Simulation summary

Crystal, System, Method, Remark, Result
"PtS2 under PtSSe (S-Pt-Se from the bottom), AbC BaC-stacked bilayer", "bottom-up stacking notation, uppercase anions, strained into a commensurate 1×1 cell", rev-vdW-DF2, not checked against measurements; sensitive to the choice of valence shells, total energy relative to the AbC AcB stacking 2.37 meV per unit cell; interlayer separation measured between the facing planes of atoms 2.750 Å
vertically stacked bilayer of SnSSe over SnSe2 (SnSSe ordered Se-Sn-S from below) at the midway point between AbC AcB and AbC BaC stacking, "bottom-up stacking notation, uppercase anions, strained into a commensurate 1×1 cell", HSE06-D3(BJ) on r2SCAN+rVV10 geometries, "not checked against measurements; sensitive to the layer spacing, which this method didn't relax", total energy relative to the AbC AcB stacking 31.68 meV per unit cell
antiparallel bilayer of CdI2-type ZnBr2 on SnSe2 with its upper layer shifted 7/12 of the cell's long diagonal from AbC CbA stacking, "sites lettered from the bottom, anions upper-case, strained to a shared lattice, AbC AcB at 1/3", r2SCAN+rVV10, not checked against measurements, "total energy relative to the AbC AcB stacking 8.76 meV per unit cell; interlayer separation measured between the facing planes of atoms 3.327 Å; out-of-plane potential difference (top minus bottom, in vacuum) 86.3 mV"
bilayer of PtSSe (S-Pt-Se from the bottom) with its upper layer shifted 7/12 of the cell's long diagonal from AbC CbA stacking, "sites lettered from the bottom, anions in capitals, AbC AcB is at 1/3", r2SCAN+rVV10, not checked against measurements, "total energy relative to the AbC AcB stacking 6.40 meV per unit cell; interlayer separation measured between the facing planes of atoms 3.002 Å; out-of-plane potential difference (top minus bottom, in vacuum) 1202.9 mV"
a bilayer of ZrSSe (S-Zr-Se from the bottom) on ZrSe2 with its upper layer shifted 1/6 of the cell's long diagonal from AbC CbA stacking, "sites lettered from the bottom, anions in capitals, strained to a common lattice, AbC AcB is at 1/3", r2SCAN+rVV10, not checked against measurements, "total energy relative to the AbC AcB stacking 39.08 meV per unit cell; interlayer separation measured between the facing planes of atoms 3.406 Å; out-of-plane potential difference (top minus bottom, in vacuum) -77.6 mV"
"ZrS2 under PtSSe (Se-Pt-S from the bottom), AbC BaC-stacked bilayer", "bottom-up stacking notation, uppercase anions, strained into a commensurate 1×1 cell", optB86b-vdW, not checked against measurements; sensitive to the choice of valence shells, total energy relative to the AbC AcB stacking 18.35 meV per unit cell; interlayer separation measured between the facing planes of atoms 3.065 Å
an antiparallel bilayer of MgCl2 on ZrS2 in AbC BaC stacking, "sites lettered from the bottom, anions in capitals, strained to a common lattice", optB86b-vdW, not checked against measurements, "total energy relative to the AbC AcB stacking 8.01 meV per unit cell; interlayer separation measured between the facing planes of atoms 3.105 Å; out-of-plane potential difference (top minus bottom, in vacuum) 79.5 mV; wavenumber of the rigid-layer shear mode 16.7 cm^-1; interlayer breathing frequency ω_LB in the rigid-layer model 41.1 cm^-1"